Q: What does collision-limit rate theory on PW6B95-D3(BJ)//ωB97X-D3(BJ) give for the gas-phase formation of Sc(C2H5)2Cl and Zn(C2H5)Cl from Sc(C2H5)Cl2 and Zn(C2H5)2 via ligand exchange (remark: not checked against measurements; no saddle was found, and the real rate may be far lower)?
A: The log10 of an upper limit on the rate constant (cm³ molecule⁻¹ s⁻¹) at 100 °C in the high-pressure limit is -18.3, the log10 of an upper limit on the rate constant (cm³ molecule⁻¹ s⁻¹) at 200 °C in the high-pressure limit is -16.5, the log10 of an upper limit on the rate constant (cm³ molecule⁻¹ s⁻¹) at 300 °C in the high-pressure limit is -15.3 and the log10 of an upper limit on the rate constant (cm³ molecule⁻¹ s⁻¹) at 400 °C in the high-pressure limit is -14.4.

Q: What does collision-limit rate theory on PBE0-D3(BJ)//ωB97X-D3(BJ) give for the gas-phase formation of CoHCl and Al(CH3)2Cl from CoCl2 and AlH(CH3)2 via ligand exchange (remark: not checked against measurements; no saddle was found, and the real rate may be far lower; one step's saddle wasn't found in DFT; the pair may be trapped as a complex)?
A: The log10 of an upper limit on the rate constant (cm³ molecule⁻¹ s⁻¹) at 100 °C in the high-pressure limit is -9.5, the log10 of an upper limit on the rate constant (cm³ molecule⁻¹ s⁻¹) at 200 °C in the high-pressure limit is -9.4, the log10 of an upper limit on the rate constant (cm³ molecule⁻¹ s⁻¹) at 300 °C in the high-pressure limit is -9.4 and the log10 of an upper limit on the rate constant (cm³ molecule⁻¹ s⁻¹) at 400 °C in the high-pressure limit is -9.3.

Task: estimate the collision-limit rate theory on CCSD(T)//ωB97X-D3(BJ) result for the protonolysis reaction Sc(NH2)Cl2(g) + NH3(g) → Sc(NH2)2Cl(g) + HCl(g) (remark: the same calculation in ωB97M-V missed its lab check on rates; no saddle was found, and the real rate may be far lower; the pair may be trapped as a complex).
Answer: log10 of an upper limit on the rate constant (cm³ molecule⁻¹ s⁻¹) at 100 °C in the high-pressure limit -24.2, log10 of an upper limit on the rate constant (cm³ molecule⁻¹ s⁻¹) at 200 °C in the high-pressure limit -21.0, log10 of an upper limit on the rate constant (cm³ molecule⁻¹ s⁻¹) at 300 °C in the high-pressure limit -18.8 and log10 of an upper limit on the rate constant (cm³ molecule⁻¹ s⁻¹) at 400 °C in the high-pressure limit -17.3